First-principles data

## wurtzite GaN with Ca on 16.7% of the cation sites and Zr on 16.7% of the cation sites, (0001) film at -2% biaxial strain, one quasi-random Ga32Ca8Zr8N48 cell
r2SCAN+rVV10 results
theoretical density: 5.411 g cm⁻³
effective polar phonon frequency normal to the c axis: 499 cm^-1
effective polar phonon frequency for E ∥ c: 454 cm^-1

## W (Im-3m), randomly placed Ta atoms on W sites, 12.0 per 100 lattice sites
PBEsol results
calculated density: 19.4 g cm⁻³
volume change relative to the perfect crystal with the same number of lattice sites (uncertainty at least 0.5 percentage points): 1.1 %

## Mo (Im-3m), randomly placed Ge atoms on Mo sites, 3.0 per 100 lattice sites
PBEsol results
calculated density: 10.4 g cm⁻³
volume change relative to the perfect crystal with the same number of lattice sites (uncertainty at least 0.5 percentage points): -0.2 %

## Cu (Fm-3m), randomly distributed substitutional Ni on Cu sites, 25.0 for every 100 atomic sites of the perfect crystal
PBEsol results
calculated density: 9.41 g cm⁻³
volume change relative to the perfect crystal with the same number of lattice sites (uncertainty at least 0.5 percentage points): -2.3 %

## solid Zr(C9H15N2Si)4 (C9H15N2Si has SMILES Cc1cc[n-]c(=N[Si](C)(C)C)c1), molecular crystal, space group P-1, 4 formula units per primitive cell
rev-vdW-DF2 results
crystal density: 1.261 g cm⁻³

## Ir (Fm-3m), randomly placed Hf atoms on Ir sites, 2.9 per 100 lattice sites
PBEsol results
calculated density: 22.4 g cm⁻³
volume change relative to the perfect crystal with the same number of lattice sites (uncertainty at least 0.5 percentage points): 0.9 %

## cation-codoped polar orthorhombic HfO2 containing Sr (6.25% of cation sites) and Nb (12.5% of cation sites), zero external stress, random alloy modelled by one Hf26Nb4Sr2O64 SQS
r2SCAN+rVV10 results
theoretical density: 9.589 g cm⁻³
effective polar phonon wavenumber: 285 cm^-1

## solid Fe(C5F5)(C5H5) (C5F5 has SMILES Fc1c(F)c(F)[c-](F)c1F), P21/m molecular crystal with 2 formula units in the primitive unit cell
rev-vdW-DF2 results
crystal density: 2.021 g cm⁻³
unique-axis lattice constant: 10.584 Å
wavenumber of the lowest-lying optical phonon at the Brillouin zone center: 22 cm^-1

## monoclinic P21/c ZrO2 co-doped with Zn (6.25%) and Mo (6.25%) on the cation sublattice, zero external stress, random alloy modelled by one Zr28Zn2Mo2O64 SQS
r2SCAN+rVV10 results
theoretical density: 5.845 g cm⁻³
effective polar phonon wavenumber: 333 cm^-1

## solid Cr(C11H10)(CO)3 (C11H10 has SMILES C1=CC2CC1c1ccccc12), molecular crystal, space group Pna2_1, Z = 4
rev-vdW-DF2 results
crystal density: 1.594 g cm⁻³
shortest lattice parameter: 8.599 Å
second-largest lattice constant: 9.010 Å
longest cell axis length: 14.964 Å
wavenumber of the lowest-lying optical phonon at the Brillouin zone center: 22 cm^-1

## Hf0.5Zr0.5O2 in the tetragonal P42/nmc phase with 12.5% aluminum and 6.25% molybdenum substitution on the cation sublattice, zero external stress, random alloy modelled by one Hf13Zr13Al4Mo2O64 SQS
r2SCAN+rVV10 results
remark: the tetragonal cell is distorted, and is tetragonal only on average
theoretical density: 7.606 g cm⁻³
effective polar phonon wavenumber: 266 cm^-1

## t-Hf0.5Zr0.5O2 (space group P42/nmc) co-doped with 6.25% Gd and 3.12% Ti on cation sites plus 1.56% compensating V_O per O site, zero external stress, random alloy modelled by one Zr15Hf14Gd2TiO63 SQS
r2SCAN+rVV10 results
theoretical density: 8.130 g cm⁻³
effective polar phonon wavenumber: 220 cm^-1

## solid Ga(C13H25N2)(Me)2 (C13H25N2 has SMILES CC(=CC(C)=NC(C)(C)C)[N-]C(C)(C)C), molecular crystal, space group Fdd2, 2 formula units per primitive cell, hypothetical packing copied from the Al analogue
rev-vdW-DF2 results
crystal density: 1.239 g cm⁻³
shortest lattice parameter: 8.037 Å
second-largest lattice constant: 17.693 Å
longest cell axis length: 23.301 Å

## monoclinic (P21/c) ZrO2 with Sn on 6.25% of the cation sites, clamped to the polar phase's (111) plane at 0% biaxial strain, in its own lowest orientation, one quasi-random Zr30Sn2O64 cell
r2SCAN+rVV10 results
remark: the monoclinic phase is strongly distorted
theoretical density: 5.833 g cm⁻³
effective polar phonon wavenumber: 288 cm^-1

## ScAl3 (Pm-3m), randomly distributed substitutional Pd on Al sites, 2.9 defects per 100 lattice sites, i.e. 4% of the Al sublattice
PBEsol results
calculated density: 3.33 g cm⁻³
volume change relative to the perfect crystal with the same number of lattice sites (uncertainty at least 0.5 percentage points): -0.5 %